Simulation summary

Compound  Space group  System  Functional  Result
Y3RhPd2InSn2  Cm  neutral palladium interstitial, 27-atom cell, from the pure elements  r2SCAN  E_f 1.39 eV
Pb5SnS5Se  P3m1  chlorine at the selenium position, 1 in 4  LDA  calculated HOMO-LUMO gap 0.000 eV